First-principles data

Sn<sub>2</sub>Ti in Fddd | r2SCAN meta-GGA | phonon-limited resistivity at 300 K along the most conductive direction (r2SCAN): 56.96 μΩ cm | ratio of the largest to the smallest principal resistivity calculated with r2SCAN: 2.13 | phonon-limited resistivity at 77 K from the Ziman formula (r2SCAN): 13.92 μΩ cm | temperature coefficient of resistivity (TCR) due to electron-phonon scattering at 300 K, calculated with r2SCAN: 0.351 % per K | τ<sub>Drude</sub> (300 K, r2SCAN): 6.0 fs | r2SCAN plasma frequency: 3.40 eV
Cl<sub>4</sub>H<sub>2</sub>Sr in Fdd2 | r2SCAN meta-GGA | density: 2.47 g/cc | E<sub>hull</sub> (compound itself excluded from the hull): 42 meV per atom | cohesive energy: 3.18 eV per atom